YRu$_2$GeC in No. 63 | r2SCAN | formation energy -0.6 eV per atom
Ir$_2$Sn$_3$ in No. 194 | r2SCAN | formation energy -0.3 eV per atom
Ca$_8$Rh$_3$Au$_2$ in No. 65 | r2SCAN | formation energy -0.5 eV per atom
Li$_3$Cd$_2$PtO$_6$ in No. 12 | r2SCAN | formation energy -1.4 eV per atom
CsRb$_3$Hg$_2$Sn$_2$ in No. 6 | r2SCAN | formation energy -0.3 eV per atom
RbGaP$_4$O$_{12}$ in No. 12 | r2SCAN | formation energy -2.3 eV per atom
RbCaPO4 in P21/m | r2SCAN | formation energy -2.8 eV per atom
TlNpVCl6 in P-31c | r2SCAN+U | formation energy -1.8 eV per atom
C15H7FO2 in P-1 | r2SCAN+rVV10 | formation energy -0.2 eV per atom
Rb$_2$TlNpS$_4$ in No. 10 | r2SCAN+rVV10 | formation energy -1.3 eV per atom
Ni$_5$GaSe$_8$ in No. 216 | r2SCAN | formation energy -0.4 eV per atom
YMg$_3$Cu$_3$ in No. 176 | r2SCAN | formation energy -0.1 eV per atom
MgMn$_4$S$_8$ in No. 166 | r2SCAN | formation energy -0.9 eV per atom
Sr$_{12}$Ca$_6$Mg in No. 148 | r2SCAN | formation energy 0.0 eV per atom
PaNCl in No. 59 | r2SCAN+rVV10 | formation energy -2.1 eV per atom
CaIrSn$_5$ in No. 123 | r2SCAN | formation energy -0.3 eV per atom
Sr2Ca3Bi4 in P21/c | r2SCAN+rVV10 | formation energy -1.1 eV per atom
C$_{14}$H$_{12}$BrClOS in No. 1 | r2SCAN+rVV10 | formation energy -0.1 eV per atom
BaCaNi$_2$Si$_2$ in No. 99 | r2SCAN+rVV10 | formation energy -0.5 eV per atom
RbOH in No. 36 | r2SCAN | formation energy -1.4 eV per atom [lab value: RbOH (P21/m): formation enthalpy -98.9 kcal/mol (298 K)]
CaYPdAu in No. 38 | r2SCAN | formation energy -0.9 eV per atom
ScCu2Ga2 in P4/nmm | r2SCAN | formation energy -0.4 eV per atom
C4H12Cu3N20 in P-1 | r2SCAN+rVV10 | formation energy 0.2 eV per atom
Ta$_3$C in No. 166 | r2SCAN | formation energy -0.4 eV per atom